DFT-r2SCAN gives diffusion of chromium along a Σ7 (321)[1̄11] symmetrical tilt grain boundary in face-centered cubic gold (remark: this method missed its lab check; may depend on the cell's width) an energy barrier for migration along [14̄5] of the pair formed by Cr on an Au site and an Au vacancy of 0.61 eV, a migration energy of the Cr interstitial or interstitialcy along [1̄11] of 0.59 eV and a migration energy of the Cr interstitial or interstitialcy along [14̄5] of 0.59 eV.